Simulation summary

Task: estimate the r²SCAN result for Zr₃Ti₃Ge₂Si (P6̄2m).
Answer: wavelength (dip in reflectance) 480 nm and reflectance (dip in reflectance) 39 %

Q: What does r²SCAN+rVV10 shifted to the HSE06 gap give for C₁₂H₁₆Br₂CuN₈ (C2/c)?
A: The onset of direct absorption at 1 per μm is 4.34 eV, the theoretical onset above band gap is 0.34 eV, the onset of direct absorption at 10 per μm is 6.50 eV, the direct absorption at 589 nm is 0.00 per μm and the efficiency of an ideal solar cell 0.5 μm thick by direct absorption is 0.0 %.

Task: estimate the r²SCAN result for Ti₆PtZn (Pm3̄).
Answer: mean Bader charge (Ti) 0.75 e, mean Bader charge (Pt) -2.81 e and mean Bader charge (Zn) -1.68 e

Task: estimate the r²SCAN+rVV10 result for Cm2Cu2I (P-6m2).
Answer: electrons per atom (filled shells, I 5p) 5.2 and band centre from the Fermi level (filled shells, I 5p) -5.03 eV

Task: estimate the r²SCAN result for Hf2Cr3Ir (P63/mmc) (remark: metallic, and in good metals electrons carry most of the heat).
Answer: bulk over shear modulus 1.73, longitudinal sound speed 4.49 km/s, transverse sound speed 2.56 km/s, mean sound speed 2.85 km/s, Debye temperature 338 K and minimum lattice thermal conductivity 0.85 W/(m K)

Q: What does r²SCAN+rVV10 give for CsTlSnS₃ (P1̄)?
A: The electrons per atom (filled shells, Cs 5p) is 6.0, the band centre from the valence band top (filled shells, Cs 5p) is -7.73 eV, the electrons per atom (filled shells, Tl 6s) is 1.9, the band centre from the valence band top (filled shells, Tl 6s) is -3.85 eV, the electrons per atom (filled shells, Tl 6p) is 0.9 and the electrons per atom (filled shells, Sn 5s) is 1.2.

Q: What does r²SCAN give for TaAu₄Zn₅ (P4/mmm)?
A: The unscreened plasma energy of free electrons is 6.46 eV, the least unscreened plasma energy over polarisations is 5.78 eV, the lowest plasmon is 12.32 eV, the plasmonic quality −ε1/ε2 at 633 nm is 0.45, the sunlight absorbed by an opaque piece is 28 % and the daylight through a 10 nm film is 22 %.

Task: estimate the r²SCAN result for RbK2NpO5 (Immm).
Answer: electrons per atom (filled shells, Np 5f) 3.5, band centre from the valence band top (filled shells, Np 5f) -1.99 eV, electrons per atom (filled shells, O 2p) 4.7 and band centre from the valence band top (filled shells, O 2p) -1.96 eV

Task: estimate the r²SCAN result for Nb₂CrMn (P4/mmm).
Answer: states at the Fermi level per eV per atom of its element (Nb 4d) 0.25, states at the Fermi level per eV per atom of its element (Cr 3d) 0.63 and states at the Fermi level per eV per atom of its element (Mn 3d) 0.46

Q: What does r²SCAN + spin-orbit coupling give for ThRhBi (F4̄3m)?
A: The valence split off energy is 0.39 eV, the valence spin splitting is 7 meV and the conduction spin splitting is 0.00 meV.

Q: What does r²SCAN give for BaAg₃ (Pmmn)?
A: The unscreened plasma energy of free electrons is 4.11 eV, the least unscreened plasma energy over polarisations is 2.02 eV, the lowest plasmon is 3.68 eV, the width of clear window above plasmon is 0.00 eV, the plasmonic quality −ε1/ε2 at 633 nm is 0.94 and the sunlight absorbed by an opaque piece is 34 %.

Task: estimate the r²SCAN shifted to the HSE06 gap result for Na₂AgCaF₆ (P1).
Answer: onset of direct absorption at 1 per μm 2.95 eV, theoretical onset above band gap 0.07 eV, onset of direct absorption at 10 per μm 5.33 eV, direct absorption at 589 nm 0.00 per μm and efficiency of an ideal solar cell 0.5 μm thick by direct absorption 1.5 %

Task: estimate the r²SCAN result for InGa5 (P4/mmm).
Answer: volume 19.3 Å³ per atom

Task: estimate the r²SCAN result for Zr4InC2As (P-6m2).
Answer: unscreened plasma energy of free electrons 3.95 eV, least unscreened plasma energy over polarisations 1.89 eV, lowest plasmon 18.30 eV, sunlight absorbed by an opaque piece 49 %, daylight through a 10 nm film 29 % and width of hyperbolic range 0.00 eV

Q: What does r²SCAN give for Ag2Au9Ga4 (P-3m1)?
A: The resistivity times mean free path along worst axis is 20.4 ×10⁻¹⁶ Ω m².

Task: estimate the r²SCAN+U result for BaMgCoF6 (C2/c).
Answer: electron density of states mass 28 m_e, effective density of conduction states at 300 K 3.8e+21 per cm³, distance to the next conduction band of its spin 0.00 eV, distance to the conduction bottom of the other spin 0.73 eV, hole density of states mass 19 m_e and effective density of valence states at 300 K 2.1e+21 per cm³

Task: estimate the r²SCAN result for CaBiCuS₃ (P2₁/m).
Answer: electron density of states mass 1.2 m_e, effective density of conduction states at 300 K 3.1e+19 per cm³, distance to the next conduction band 0.30 eV, hole mass 1.5 m_e, hole density of states mass 5.5 m_e and effective density of valence states at 300 K 3.2e+20 per cm³

Q: What does r²SCAN give for KTlHfF₆ (P3̄1c)?
A: The distance to the next valence band is 0.36 eV.

Task: estimate the r²SCAN+rVV10 result for LaAuBi (P63/mmc).
Answer: bulk modulus 67 GPa

Task: estimate the r²SCAN result for Ba₂Ag₂Au (C2/m).
Answer: states at the Fermi level per eV per atom of its element (Ba 5d) 0.88, states at the Fermi level per eV per atom of its element (Ag 4d) 0.028 and states at the Fermi level per eV per atom of its element (Au 5d) 0.045

Q: What does r²SCAN+rVV10 give for Na₃Ac₂NpTe₆ (C2/m)?
A: The electrons per atom (filled shells, Ac 6d) is 1.9, the electrons per atom (filled shells, Ac 5f) is 0.4, the band centre from the valence band top (filled shells, Ac 5f) is -2.45 eV, the electrons per atom (filled shells, Np 6d) is 1.9, the electrons per atom (filled shells, Np 5f) is 4.2 and the band centre from the valence band top (filled shells, Np 5f) is -0.41 eV.

Task: estimate the r²SCAN+U result for Rb₃Cd₂MnF₉ (P3̄m1).
Answer: field gradient Vzz (Cd) -0.23 ×10²¹ V/m², field gradient's asymmetry (Cd) 0.05, field gradient Vzz (Mn) 0.20 ×10²¹ V/m², field gradient's asymmetry (Mn) 0.02, quadrupole coupling size (Mn) 1.60 MHz and highest NQR line (Mn) 0.480 MHz

Task: estimate the r²SCAN result for HfSi₂O₆ (C2/c).
Answer: mean Bader basin volume (Hf) 10.2 Å³, mean Bader basin volume (Si) 2.7 Å³ and mean Bader basin volume (O) 16.1 Å³

Task: estimate the HSE result for sulvanite-type Cu₃VTe₄.
Answer: theoretical least direct gap 1.34 eV, theoretical band gap with spin-orbit coupling 0.99 eV and theoretical least direct gap with spin-orbit coupling 1.35 eV